Simulation summary

Calculations on a neutral V_Ag center (site 2 of 2) in MgAg6Bi (P-6m2) (24-atom simulation cell) with HSEsol yield a density of states within about 0.4 eV of the Fermi level of 0.292 states/eV per atom. Calculations on InAuNiSn (P3m1) with GAM yield a density of states within about 0.4 eV of the Fermi level of 0.473 states/eV per atom. Calculations on an Y_Hf center (12-fold site) in Hf4ZrRh (P4/mmm) (Y doping level: 25%) with LDA yield a density of states within about 0.4 eV of the Fermi level of 1.183 states/eV per atom. With r²SCAN, we obtain for a neutral Vac_Cs center in Cs2NaVI6 (P-3m1) (30-atom simulation cell) a density of states within about 0.4 eV of the Fermi level of 0.727 states/eV per atom, a spin polarisation near the Fermi level of 37.52 %, a net spin moment of the cell of 5.027 μB and a largest spin moment on one atom of 1.867 μB. With r²SCAN, we obtain for a Rh_Co center (site 2 of 3) in Ir2Co5 (R-3m) (Rh doping level: 20%) a density of states within about 0.4 eV of the Fermi level of 1.017 states/eV per atom, a spin polarisation near the Fermi level of -47.63 %, a net spin moment of the cell of 9.498 μB and a largest spin moment on one atom of 2.072 μB. Calculations on a neutral Rh vacancy in Rh2Pt (I4/mmm) (27-atom cell) with PBEsol yield a density of states within about 0.4 eV of the Fermi level of 1.450 states/eV per atom. With r²SCAN+rVV10, we obtain for an Y_Sr center (next to 10 Ca and 2 Sr) in Sr3Ca5 (Cmmm) (Y doping level: 16.7%) a density of states within about 0.4 eV of the Fermi level of 1.208 states/eV per atom. Calculations on a Mg_Pt center in L12 VPt3 (Mg doping level: 16.7%) with WC yield a density of states within about 0.4 eV of the Fermi level of 0.927 states/eV per atom, a spin polarisation near the Fermi level of 71.48 %, a net spin moment of the cell of 4.031 μB and a largest spin moment on one atom of 1.786 μB. With LDA, we obtain for an O_N center (site 2 of 2) in Ti8Al2C3N3 (P-3m1) (O doping level: 16.7%) a density of states within about 0.4 eV of the Fermi level of 0.376 states/eV per atom. With HISS, we obtain for a Ti_Ta center (6-fold site) in ZrTa2 (P63/mmc) (1-in-24 replacement) a density of states within about 0.4 eV of the Fermi level of 1.392 states/eV per atom. With r²SCAN+rVV10, we obtain for a neutral Pt vacancy (next to 3 Ag and 9 Pt) in Pt3Ag (P-6m2) (36-atom cell) a density of states within about 0.4 eV of the Fermi level of 1.044 states/eV per atom. Calculations on a Na_Ge center in Hf3Ge2 (P4/mbm) (1-in-12 replacement) with HSEsol yield a density of states within about 0.4 eV of the Fermi level of 0.527 states/eV per atom. With r²SCAN, we obtain for a Bi_Ge center (site 1 of 3) in La2Ni3RhGe4 (C222) (1-in-12 replacement) a density of states within about 0.4 eV of the Fermi level of 0.618 states/eV per atom. With BEEF-vdW, we obtain for TiTaW2 (F-43m) a density of states within about 0.4 eV of the Fermi level of 1.117 states/eV per atom. Calculations on rock-salt indium(II) selenide (Fm-3m) with r²SCAN+SOC yield a density of states within about 0.4 eV of the Fermi level of 0.422 states/eV per atom. Calculations on Ca3PdZn8 (C2/m) with PBEsol (remark: doubtful: it relaxed to a cell whose proportions differ from the given one's by over 8%) yield a density of states within about 0.4 eV of the Fermi level of 0.418 states/eV per atom.